Computed values

Ga1 Pt3 Ru3 (P1); DFT-r2SCAN; formation energy per atom: -0.19 eV atom⁻¹
Se7 W1 Zr2 (P1); r2SCAN+rVV10; formation energy per atom: -1.10 eV atom⁻¹
MgBe2AlP3 (P63); DFT-r2SCAN; formation energy per atom: -0.53 eV atom⁻¹
O2 Pt1 (Pnma), no spin; DFT-r2SCAN; formation energy per atom: -0.60 eV atom⁻¹; vs observed: O2 Pt1 (phase not stated): formation enthalpy = -134 kJ/mol (298 K)
O5 Ru2 Zr1 (C2/c); DFT-r2SCAN; formation energy per atom: -1.90 eV atom⁻¹
Gd2 La6 O11 (P3̄m1); DFT-r2SCAN; formation energy per atom: -3.54 eV atom⁻¹
Ir1 Ni1 (R3̄m); DFT-r2SCAN; formation energy per atom: 0.02 eV atom⁻¹
Co1 Sb2 Te5 (P3); r2SCAN+rVV10; formation energy per atom: -0.12 eV atom⁻¹
Ni2 Sn1 Te3 (Pc); r2SCAN+rVV10; formation energy per atom: -0.21 eV atom⁻¹
Ni2 Pd4 Te1 (P4/mmm); DFT-r2SCAN; formation energy per atom: -0.08 eV atom⁻¹
Cu2 O4 Sr3 (R3̄m); DFT-r2SCAN; formation energy per atom: -1.93 eV atom⁻¹
LuCuO3 (C2/m); r2SCAN+U; formation energy per atom: -2.17 eV atom⁻¹